1. clean Si(001)-2×1, calculated in a cell of four dimers, reaction SiH2Cl2(g) → SiHCl2* + H* (dissociative adsorption) at the two atoms of one dimer (bare Si and bare Si), slab model with a 1.18 nm² lateral cell: rev-vdW-DF2//r2SCAN+rVV10 (remark: r2SCAN+rVV10 missed its lab check on barriers; a barrierless path may exist) Ea from the adsorbed state 0.37 eV, apparent activation energy (TS relative to the separated reactants) -0.07 eV, activation energy for the back reaction 2.21 eV, overall activation energy, largest rise from any state to a later one 0.37 eV
2. methylated amorphous SiO2 (a model of SiOCH), with 2.8 Si-CH3 and 1.4 OH per nm², reaction MoF6 → MoF5* + F* (opening one of the surface's Si-O bonds), 1.45 nm² cell: r2SCAN+rVV10 (remark: this method missed its lab check on barriers; one patch of a glass that a learned potential made; the slab may have a lower form) activation barrier relative to the adsorbed state 0.89 eV, apparent barrier (transition state vs. separated reactants) 0.36 eV
3. H-terminated Si(001)-(2×1), reaction Si3H8(g) + H* → SiH3* + Si2H6(g) (exchange with a surface group; the molecule's Si atom gives one of its own H atoms to the leaving group, and takes the surface's) at a surface Ge atom next to Si, slab model with a 2.36 nm² lateral cell: ωB97M-V//r2SCAN+rVV10 with a CCSD(T) cluster correction (remark: not checked against measurements) Ea from the adsorbed state 1.93 eV, apparent activation energy (TS relative to the separated reactants) 1.35 eV, reverse barrier from the adsorbed products 2.23 eV, overall activation energy, largest rise from any state to a later one, with desorption included 1.93 eV